At the MACE-MPA-0 (machine-learned potential) level, the (010) facet of GeSiO4 [No. 7] (14.2 Å film) shows a surface energy γ of 1.36 J m⁻². According to GGA-PBEsol, the (110) facet of MnCu3Al4 [No. 123] (4.1 Å film) has a surface energy γ of 1.36 J m⁻². According to vdW-DF, the (110) facet of Rb2AgRhCl6 [No. 225] (14.0 Å film) (remark: doubtful: it includes the strain energy of another functional's geometry) has a surface energy γ of 0.37 J m⁻². At the PET-MAD-S 1.6 (machine-learned potential) level, the (110) surface of Y2AuZn [Fm-3m] (10.0 Å film) shows a surface energy γ of 1.08 J m⁻².